Simulation summary

When Ti₃Ga (Pm3̄n) is calculated with DFT (r2SCAN), the energy of formation is -0.34 eV per atom. When calcium chloride iodide (C2/m) is calculated with rVV10, the energy of formation is -2.30 eV per atom. We ran hybrid DFT (HSE06) on VZr₂S₃Se₃ (P3m1) (remark: doubtful: it includes the strain energy of another functional's geometry) and found that its energy of formation is -1.36 eV per atom. We ran hybrid DFT (HSE06) on Pb4ZnS4Se (R3m) and found that its energy of formation is -0.55 eV per atom. We ran rVV10 on ordered SnS₁.₇₅Se₀.₂₅ (Cm) and found that its energy of formation is -0.47 eV per atom. When V₃Pd₄ (P6/mmm) is calculated with PET-MAD-S 1.6 (machine-learned potential), the energy of formation is -0.06 eV per atom. When Hf₂NbTiN₄ (Pmm2) is calculated with LAK (remark: doubtful: it includes the strain energy of another functional's geometry), the energy of formation is -1.64 eV per atom. We ran PET-MAD-S 1.6 (machine-learned potential) on In₂AlP₂Sb (P3̄m1) and found that its energy of formation is -0.14 eV per atom. When LaPtGa₂Al (Imm2) is calculated with SevenNet-l3i5 (machine-learned potential), the energy of formation is -0.90 eV per atom. When VHfS₄ (P6̄m2) is calculated with DFT (LDA) (remark: doubtful: it includes the strain energy of another functional's geometry), the energy of formation is -1.18 eV per atom. When K₂LiIrBr₆ (P3̄m1) is calculated with DFT (PBEsol), the energy of formation is -1.25 eV per atom. When ordered AlP₀.₅As₀.₅ (R3m) is calculated with RPA@r2SCAN, the energy of formation is -0.73 eV per atom. We ran MACE-MPA-0 (machine-learned potential) on Al₂GaSbAs₂ (P1) and found that its energy of formation is -0.33 eV per atom. We ran PET-OMat-S (machine-learned potential) on Hg₈S₃SeTe₄ (P3m1) and found that its energy of formation is -0.12 eV per atom. We ran DFT (PBEsol) on HfSi₂GeO₈ (Cmm2) and found that its energy of formation is -2.58 eV per atom. When AgBaIrH₆ (F4̄3m) is calculated with revTPSS, the energy of formation is -0.21 eV per atom. When CaNiPN (P4/nmm) is calculated with revTPSS, the energy of formation is -0.98 eV per atom. When Cr2Se3 (R-3c) is calculated with hybrid DFT (HSE06), the energy of formation is -0.84 eV per atom. When Cr2Se3 (γ) is measured, the formation enthalpy is -246.7 kJ/mol (298.15 K, from Gibbs energy at 453 K and calorimetric entropies, electrochemical cell). When Mo₂Ru₂CoIrSi₆ (Fmm2) is calculated with BEEF-vdW, the energy of formation is -0.25 eV per atom. When Tl₄SbBi₃ (P4̄3m) is calculated with DFT (r2SCAN), the energy of formation is 0.15 eV per atom. We ran SevenNet-l3i5 (machine-learned potential) on B2S2O9 (C2) (remark: doubtful: it includes the strain energy of another functional's geometry) and found that its energy of formation is -1.60 eV per atom. When MgBe₅S₂Te₄ (P3m1) is calculated with DFT (PBEsol), the energy of formation is -0.52 eV per atom. We ran DFT (r2SCAN) on AsN₂F₅ (Immm) (remark: doubtful: it includes the strain energy of another functional's geometry) and found that its energy of formation is -1.62 eV per atom. We ran SevenNet-0 (machine-learned potential) on Rb2BeO2 (Ibam) and found that its energy of formation is -1.73 eV per atom. When AgHfZn4 (P6/mmm) is calculated with rMS-RPBEl (remark: doubtful: it includes the strain energy of another functional's geometry), the energy of formation is -0.15 eV per atom. When TiTa₃V₂N₆ (R32) is calculated with hybrid DFT (HSE06), the energy of formation is -1.26 eV per atom. We ran PET-OMat-S+D3(BJ) (machine-learned potential) on ZrSn₂S₄Se₂ (Cm) and found that its energy of formation is -0.81 eV per atom. We ran r2SCAN+rVV10 on SbS2 (C2/m) (remark: doubtful: it includes the strain energy of another functional's geometry) and found that its energy of formation is -0.31 eV per atom. When Ga₃Al₂N₄Sb (Cm) is calculated with DFT (r2SCAN), the energy of formation is -0.57 eV per atom. When Ag₂Al (C2/m) is calculated with PET-MAD-S 1.6 (machine-learned potential), the energy of formation is -0.03 eV per atom. When BaCaOTe (P6₃mc) is calculated with SevenNet-0 (machine-learned potential), the energy of formation is -2.12 eV per atom. When Ag2CdSiS3Se (Cm) is calculated with DFT (LDA), the energy of formation is -0.46 eV per atom.